With DFT-PBEsol, we obtain for Ir2CuZn (P4mm) a ρ(300 K) of 20.7 uOhm cm. With DFT-PBEsol, we obtain for HfNbMo6 (P4/mmm) a ρ(300 K) of 6.3 uOhm cm. With DFT (r2SCAN), we obtain for ScNi4Cd (F-43m) a ρ(300 K) of 11.9 uOhm cm. Calculations on HfNbTi2C4 (P2/m) with DFT-PBEsol yield a ρ(300 K) of 16.2 uOhm cm. With DFT-PBEsol, we obtain for TiNbB4 (Pmmm) (1 + 1 superlattice) a ρ(300 K) of 5.5 uOhm cm. With DFT-PBEsol, we obtain for ZrTi3Au4 (P4mm) a ρ(300 K) of 20.5 uOhm cm. With DFT (r2SCAN), we obtain for ScAlSi (I4/mmm) a ρ(300 K) of 19.8 uOhm cm. With DFT-PBEsol, we obtain for BaIrGa2 (R-3m) a ρ(300 K) of 35.6 uOhm cm. Calculations on LaRu2As2 (I4/mmm) with DFT-PBEsol yield a ρ(300 K) of 59.7 uOhm cm. Calculations on Sr2AgAl (Fm-3m) with DFT-PBEsol yield a ρ(300 K) of 37.1 uOhm cm. Calculations on Zr3Sn (Pmmn) with DFT (r2SCAN) yield a ρ(300 K) of 95.9 uOhm cm. Calculations on Sc2HfPd (P4/mmm) (with the lattice vectors of Sc2HfCu) with DFT (r2SCAN) yield a ρ(300 K) of 46.5 uOhm cm. Calculations on MgCuInSn (P3m1) with DFT-PBEsol yield a ρ(300 K) of 13.4 uOhm cm. With DFT-PBEsol, we obtain for CaYZn2 (Fm-3m) a ρ(300 K) of 26.5 uOhm cm. With DFT (r2SCAN), we obtain for V4ZnAlC2 (P-6m2) (on the lattice of V4AuAlC2) a ρ(300 K) of 52.0 uOhm cm. Calculations on Mg3PtAu2 (P4/mmm) with DFT-PBEsol yield a ρ(300 K) of 6.7 uOhm cm. Calculations on Ru2Cu (I4/mmm) with DFT (r2SCAN) yield a ρ(300 K) of 7.2 uOhm cm. With DFT-PBEsol, we obtain for YRhAuCu (Pmmm) (on the lattice of YRhAuAg) a ρ(300 K) of 9.8 uOhm cm. With DFT (r2SCAN), we obtain for SrCuAg (P-6m2) a ρ(300 K) of 8.6 uOhm cm. Calculations on Ga2NAs (P3m1) with DFT (r2SCAN) yield a ρ(300 K) of 44.5 uOhm cm. With DFT (r2SCAN), we obtain for VS (P-6m2) a ρ(300 K) of 16.2 uOhm cm. Calculations on CaCo2Si2 (I4/mmm) with DFT (r2SCAN) yield a ρ(300 K) of 11.5 uOhm cm. Calculations on W3P (Pm-3n) with DFT-PBEsol (remark: doubtful) yield a ρ(300 K) of 53.0 uOhm cm. Calculations on Si3C (R3m) with DFT-PBEsol yield a ρ(300 K) of 23.6 uOhm cm.